Simulation summary

rhombohedral NiPuF6 (R-3) by r2SCAN+U → VBM offset between the two spin channels 0.61 eV, E_CBM(opposite spin) − E_CBM 0.93 eV
NaCe(CO3)2 (Pmc21) by r2SCAN+U → VBM offset between the two spin channels 1.84 eV, E_CBM(opposite spin) − E_CBM 0.86 eV
monoclinic AcNbVO6 (C2) by r2SCAN+U → VBM offset between the two spin channels 1.43 eV, E_CBM(opposite spin) − E_CBM 0.68 eV
O3-type NaCrS2 by r2SCAN → VBM offset between the two spin channels 0.10 eV, E_CBM(opposite spin) − E_CBM 0.29 eV